[r2SCAN meta-GGA] erbium nickel aluminum oxide Er6NiAl5O18 [P-1]: shear modulus μ = 116 GPa, Young modulus = 295 GPa
[r2SCAN meta-GGA] silver copper zinc oxide AgCu4ZnO8 [Cm]: shear modulus μ = 55 GPa, Young modulus = 148 GPa
[r2SCAN meta-GGA] potassium tin oxide K2SnO2 [P212121]: shear modulus μ = 17 GPa, Young modulus = 42 GPa
[r2SCAN meta-GGA] silver copper aluminum oxide AgCu3Al4O8 [R-3m]: shear modulus μ = 82 GPa, Young modulus = 215 GPa
[r2SCAN+rVV10] Ac3MgIr [R3m]: shear modulus μ = 18 GPa, Young modulus = 47 GPa
[r2SCAN+rVV10] manganese gallium selenide Mn2Ga3Se6 [C2/m]: shear modulus μ = 19 GPa, Young modulus = 48 GPa
[r2SCAN meta-GGA] NiZnSb [P4/nmm]: shear modulus μ = 49 GPa, Young modulus = 128 GPa
[r2SCAN+rVV10] SnSe2 [Pnma]: shear modulus μ = 20 GPa, Young modulus = 50 GPa
[r2SCAN+rVV10] rubidium copper oxide Rb3CuO2 [P41212]: shear modulus μ = 12 GPa, Young modulus = 31 GPa
[r2SCAN meta-GGA] Zr2TeO7 [P21/c]: shear modulus μ = 58 GPa, Young modulus = 151 GPa
[r2SCAN+rVV10] sodium tantalum phosphide Na3TaP2 [Ibam]: shear modulus μ = 20 GPa, Young modulus = 50 GPa
[r2SCAN meta-GGA] Ni8Zn3GeSi12 [Imm2]: shear modulus μ = 62 GPa, Young modulus = 165 GPa
[r2SCAN meta-GGA] bilayer Ruddlesden–Popper Sr3Ir2O7 [C2/c]: shear modulus μ = 55 GPa, Young modulus = 148 GPa
[r2SCAN meta-GGA] hafnium carbide Hf8C5 [R-3m]: shear modulus μ = 115 GPa, Young modulus = 283 GPa
[r2SCAN meta-GGA] sodium calcium tantalum oxide Na3Ca2TaO6 [Fddd]: shear modulus μ = 60 GPa, Young modulus = 148 GPa
[r2SCAN meta-GGA] BaCu2GeSe2S2 [Ama2]: shear modulus μ = 27 GPa, Young modulus = 69 GPa
[r2SCAN meta-GGA] BaSc8As2Se8 [P2/m]: shear modulus μ = 39 GPa, Young modulus = 97 GPa
[r2SCAN meta-GGA] ordered HfGa0.5Al0.5 [Amm2]: shear modulus μ = 75 GPa, Young modulus = 189 GPa
[DFT (PBEsol)] Ti4Au2SiC2 [P63/mmc]: shear modulus μ = 90 GPa, Young modulus = 231 GPa
[r2SCAN+rVV10] Ba3GaSe5 [C2/m]: shear modulus μ = 14 GPa, Young modulus = 38 GPa
[r2SCAN+rVV10] La4ThAu2Bi intermetallic [I4/mcm]: shear modulus μ = 17 GPa, Young modulus = 46 GPa
[r2SCAN meta-GGA] Zn3Si7P6 [I-43m]: shear modulus μ = 61 GPa, Young modulus = 150 GPa
[r2SCAN meta-GGA] lithium platinum titanium oxide Li2Pt2Ti2O9 [P-3c1]: shear modulus μ = 66 GPa, Young modulus = 169 GPa
[r2SCAN+rVV10] Li2CdAs4O12 [R-3]: shear modulus μ = 56 GPa, Young modulus = 147 GPa